Within r2SCAN, an Ag interstitial in columbite-type magnesium metavanadate is found to have a change in total magnetization of the cell upon insertion of one Ag atom of 1 μB.

An Ag interstitial in orthorhombic Zr2BN in Cmcm was studied in r2SCAN, where its change in total magnetization of the cell upon insertion of one Ag atom equals 0.00 μB.